DFT results

| crystal | space group | system | theory | volume [Å³/atom] |
|---|---|---|---|---|
| PdAu2Zn5 | I4/mmm, #139 | pressurized to 8 GPa | GGA-PBEsol | 13.9 |